Computed values

[GGA-PBE] Zn2SeTe (Pm) (remark: doubtful: it includes the strain energy of another functional's geometry): energy relative to the Pm order with 56% unlike pairs = 4.723 meV/atom